Calculated properties

o-HfO2 in Pca2_1, Si-Ta pair (Si_Hf–Ta_Hf)
functional: r2SCAN
transition level ε(+1/+2) measured from the VBM: 0.14 eV
transition level ε(−1/+1) measured from the VBM: 4.04 eV
transition level ε(−2/−1) measured from the VBM: 4.41 eV

diamond cubic Si in Fd-3m, Sn on Si's site next to Te on Si's site
functional: HSE06
transition level ε(+1/+2) measured from the VBM: 0.77 eV
transition level ε(+1/+2) measured down from the CBM: 0.37 eV
transition level ε(0/+1) measured from the VBM: 1.03 eV
transition level ε(0/+1) measured down from the CBM: 0.12 eV

SiSe2 in P2_1/c, Se self-interstitial (Se_i)
functional: r²SCAN+rVV10 with HSE06 band edges
remark: further charges may be stable
transition level ε(0/+1) measured from the VBM: 0.51 eV
transition level ε(0/+1) measured down from the CBM: 2.74 eV
transition level ε(−2/0) measured from the VBM: 2.95 eV
transition level ε(−2/0) measured down from the CBM: 0.29 eV

ScInSe2 in R3m, Mg on Sc's site
functional: r²SCAN+rVV10 with HSE06 band edges
transition level ε(−1/0) measured from the VBM: 0.00 eV
transition level ε(−1/0) measured down from the CBM: 0.39 eV

AgIn2SbTe2 in Cmc2_1, N atom occupying a Te lattice site (N_Te)
functional: DD-RSH-CAM
transition level ε(−1/0) measured from the VBM: 0.07 eV
transition level ε(−1/0) measured down from the CBM: 0.48 eV

Cu2ZrTe3 in C2/m, Te vacancy, site 4i at 0.42 0 0.64
functional: r²SCAN+rVV10 with HSE06 band edges
remark: further charges may be stable
transition level ε(+1/+2) measured from the VBM: 0.15 eV
transition level ε(+1/+2) measured down from the CBM: 0.15 eV

Sr2Zn2O2SeS in P3m1, F atom occupying a S lattice site (F_S)
functional: r²SCAN with HSE06 band edges
remark: further charges may be stable
transition level ε(−1/+1) measured from the VBM: 2.21 eV
transition level ε(−1/+1) measured down from the CBM: 0.89 eV

Cd2ZnTe3 in Cc, Te vacancy defect (Vac_Te), site 4a at 0.14 0.08 0.38
functional: HSE06
remark: further charges may be stable
transition level ε(0/+2) measured from the VBM: 0.90 eV
transition level ε(0/+2) measured down from the CBM: 0.87 eV
transition level ε(−2/0) measured from the VBM: 1.61 eV
transition level ε(−2/0) measured down from the CBM: 0.16 eV